Within hybrid DFT (HSE06), Hf on Al's site next to a vacancy of Al in wurtzite AlN (P63mc) (charge 0, spin 1, about Cs symmetry, nucleus: Al with 4 N at 1.87 to 1.89 Å, 1.87 Å from the atom with the most spin, mean of 2 alike, the lower in isotropic coupling's size of 2 such) (remark: the isotropic part lacks core polarization) is found to have a principal ²⁷Al hyperfine coupling of smallest magnitude of -13.4 MHz, an intermediate-magnitude principal value of the ²⁷Al hyperfine tensor of -15.1 MHz and a largest-magnitude principal value of the ²⁷Al hyperfine tensor of -15.3 MHz.